Simulation summary

Pb6STe5 [P-3m1], (10-10) surface, 7.8 Å film
functional: GGA-PBEsol
surface energy: 0.42 J/m2

Hf3BSe3 [P21/m, monoclinic]
functional: GGA-PBEsol
calculated band gap: 0.00 eV

Zn3Cd2O5 [Imm2, orthorhombic], silver dopant on a cadmium site, 1 in 6
functional: r2SCAN meta-GGA
calculated gap between filled and empty levels: 0.152 eV

Zr3HfSb2As2 [P3m1, trigonal], neutral zirconium vacancy (site 3 of 3), 32-atom cell, from the pure elements
functional: PET-MAD-S 1.6 (machine-learned potential)
formation energy: 2.27 eV

Ni3Cu3Sn2 [Pmmm], Au substituting for Cu (next to 2 Cu, 6 Ni and 4 Sn), 1 in 12
functional: GGA-PBEsol
density of states within about 0.4 eV of the Fermi level: 0.535 states/eV per atom

In3Cu4ScO8 [P2/m, monoclinic], phosphorus dopant on an oxygen site (site 2 of 4), 1 in 16
functional: r2SCAN+rVV10
net spin moment of the cell: 1 μB
largest spin moment on one atom: 0.184 μB

Rh3Ti5 [Im-3m, cubic]
functional: HSE06 hybrid DFT
density of states within about 0.4 eV of the Fermi level: 0.838 states/eV per atom

MoSc2Si2 [P4/mbm, tetragonal], (100) face, 10.0 Å film
functional: r2SCAN+SOC
work function: 3.70 eV

In2Cu2SiS6 [Cc, monoclinic], neutral copper vacancy (site 2 of 2), 44-atom cell, from the pure elements
functional: SevenNet-l3i5 (machine-learned potential)
formation energy: 0.43 eV

AuYSi [P63mc, hexagonal], (11-20) face, 6.4 Å film
functional: optB88-vdW
work function: 4.13 eV

Zr4SnC2Sb [P-6m2]
functional: r2SCAN+SOC
calculated band gap: 0.00 eV

HfSc2MgO6 [R3, rhombohedral], neutral antisite scandium on the hafnium sublattice, 40-atom cell
functional: HSE06 hybrid DFT
calculated widest gap near the Fermi level: 5.734 eV
calculated gap between filled and empty levels: 0.461 eV
net spin moment of the cell: 1 μB
largest spin moment on one atom: 0.217 μB

Sc2SbSe [P-6m2, hexagonal]
functional: HSE06 hybrid DFT
density of states within about 0.4 eV of the Fermi level: 0.365 states/eV per atom

Zn2Cu4Y [I4/mmm, tetragonal]
functional: r2SCAN meta-GGA
density of states within about 0.2 eV of the Fermi level: 0.452 states/eV per atom

PdAu8, (110) film, about 12 Å thick ({100} on the underlying cubic axes), with Pt for the outermost Au
functional: HSE06 hybrid DFT
density of states within about 0.2 eV of the Fermi level: 0.437 states/eV per atom

nickel(III) fluoride (NiF3) [R-3, rhombohedral]
functional: vdW-DF
remark: doubtful: it includes the strain energy of another functional's geometry
formation energy: -1.76 eV/atom